First-principles data

According to GW (G0W0@r2SCAN), rhombohedral AlInMgO4 (No. 160) has a calculated bandgap energy of 4.85 eV. At the HSE06 hybrid DFT level, pyrite-type O2Zn (biaxial ε∥ = +1%, (110) plane) shows a calculated lowest direct bandgap of 4.537 eV. According to DFT (PBEsol), GaB5P6 (P31m) has a bulk modulus of 150 GPa. At the DFT (PBEsol) level, tetragonal Br2Cl4Cs2InNa (No. 139) shows a ΔEf of -1.66 eV per atom. At the OFR2 level, monoclinic ordered Cs1.5K0.5AuAs0.5P0.5 (No. 6) shows a volume of 33.1 A^3/atom. At the rMS-RPBEl level, tetragonal Ba2O6TaZr (No. 123) (remark: doubtful: it includes the strain energy of another functional's geometry) shows a ΔEf of -2.93 eV per atom. At the vdW-DF3-opt2 level, orthorhombic N4NbTa2Zr (No. 25) (remark: doubtful: it includes the strain energy of another functional's geometry) shows a ΔEf of -1.47 eV per atom. At the optB88-vdW level, tetragonal InNaTe2 (No. 122) shows a modulus of rigidity (Hill average) of 5.26 GPa, a VRH Young's modulus of 14.48 GPa, a C11 of 37.92 GPa, a C12 of 21.06 GPa and a C13 of 20.62 GPa.